Calculated properties

compound & symmetry & functional & theoretical energy band gap [eV] \\
\hline
manganese iron titanium oxide MnFeTi$_{2}$O$_{6}$ & P1 & r²SCAN+U & 2.10 \\